DFT results

clean (0001) facet of Ru, (cyclopentadienyl)trimethoxohafnium adsorbed on a full inhibitor layer of aniline (bound by aniline → C6H6N* + ½ H2; 1.9 per nm²), 1.57 nm² slab cell, gas phase at 10 Pa by transition-state theory on optB88-vdW//r2SCAN+rVV10 (remark: not checked against measurements; with estimated vibrations) → log10 of the equilibrium fractional coverage by the intact molecule, ignoring reactions (250 °C) -8.0
bare W(110), HfCl4 adsorbed on a full inhibitor layer of trichloro(propyl)silane (bound by Si(nPr)Cl3 → SiC3H7* + 3 Cl*; 1.3 per nm²), 1.48 nm² cell, gas at 10 Pa by transition-state theory on optB88-vdW//r2SCAN+rVV10 (remark: not checked against measurements; with estimated vibrations) → log10 of the equilibrium fractional coverage by the intact molecule, ignoring reactions (250 °C) -5.3
amorphous Al2O3 surface with an OH density of 7.2 nm⁻², MoO2Br2 adsorbed on a full inhibitor layer of acetic acid (bound by AcOH + OH* → C2H3O2* + H2O; 5.4 per nm²), 1.11 nm² slab cell, gas phase at 10 Pa by transition-state theory on optB88-vdW//r2SCAN+rVV10 (remark: not checked against measurements; one patch of a glass that a learned potential made; the reference layer relaxed to a lower form; the slab has a lower form; with estimated vibrations) → log10 of the equilibrium fractional coverage by the intact molecule, ignoring reactions (400 °C) -6.8
methylated amorphous SiO2 (a model of SiOCH), with 2.8 Si-CH3 and 1.4 OH per nm², bis(ethylcyclopentadienyl)ruthenium adsorbed on a full inhibitor layer of butyl(dimethylamino)dimethylsilane (bound by SiMe2(nBu)(NMe2) + H* → SiC6H15* + C2H7N; 0.7 per nm²), 1.45 nm² cell, gas at 10 Pa by transition-state theory on HSE06-D3(BJ)//r2SCAN+rVV10 (remark: not checked against measurements; one patch of a glass that a learned potential made; the slab may have a lower form; with estimated vibrations) → log10 of the equilibrium fractional coverage by the intact molecule, ignoring reactions (250 °C) -7.7
amorphous Si3N4 with 4.3 NH2 and 4.3 NH per nm², tetraisopropoxohafnium adsorbed on a full inhibitor layer of acetic acid (bound by AcOH + NH2* → C2H3O2* + NH3; 4.3 per nm²), less one molecule per cell,, 1.16 nm² cell, gas at 10 Pa by transition-state theory on rev-vdW-DF2//r2SCAN+rVV10 (remark: not checked against measurements; crowded by its periodic images; one patch of a glass that a learned potential made; the slab has a lower form; with estimated vibrations) → log10 of the equilibrium fractional coverage by the intact molecule, ignoring reactions (250 °C) -8.7
bare TiN(100), tetrakis(dimethylamido)hafnium adsorbed on a full inhibitor layer of acetic acid (bound by AcOH → C2H3O2* + ½ H2; 5.6 per nm²), 1.78 nm² cell, gas at 10 Pa by transition-state theory on optB88-vdW//r2SCAN+rVV10 (remark: not checked against measurements; its electronic state is in doubt; with estimated vibrations) → log10 of the equilibrium fractional coverage by the intact molecule, ignoring reactions (250 °C) -9.2
clean (111) facet of Cu, HfI4 adsorbed on a full inhibitor layer of butanethiol (bound by BuSH → C4H9S* + ½ H2; 6.1 per nm²), less one molecule per cell,, 1.48 nm² slab cell, gas phase at 10 Pa by transition-state theory on optB88-vdW//r2SCAN+rVV10 (remark: not checked against measurements; with estimated vibrations) → log10 of the equilibrium fractional coverage by the intact molecule, ignoring reactions (250 °C) -7.0